Computed values

Task: estimate the ωB97M-V//ωB97X-D3(BJ) result for the gas-phase dissociation GaMe(OSiH3)⁻ → Ga(OSiH3)⁻ + CH3 (remark: not checked against measurements).
Answer: 0 K dissociation energy 2.56 eV

Q: What does ωB97M-V//ωB97X-D3(BJ) give for the dissociation of In(CF3)⁺ into In⁺ and CF3 in the gas phase (remark: not checked against measurements)?
A: The 0 K dissociation energy is 0.16 eV.